{"formula": "W4Se5Te3", "sg": "Cm", "xc": "HSE06@PBE", "calculated widest band gap in the vicinity of the Fermi level [eV]": 1.072, "calculated energy gap between occupied and unoccupied states [eV]": 1.072}
{"formula": "InScN2", "sg": "R-3m", "case": "under +1.6% of biaxial strain in the (0001) plane ({111} on the underlying cubic axes)", "xc": "rev-vdW-DF2", "calculated widest band gap in the vicinity of the Fermi level [eV]": 1.935, "calculated energy gap between occupied and unoccupied states [eV]": 1.935}